Simulation summary

Task: estimate the HSE06 result for Co8Fe3Ru3Ni2 in Fmm2 (remark: doubtful: it includes the strain energy of another functional's geometry).
Answer: energy relative to the composition-weighted average of Co$_4$Fe$_3$Ni and Co$_4$Ru$_3$Ni in their P-4m2 forms 46.79 meV/atom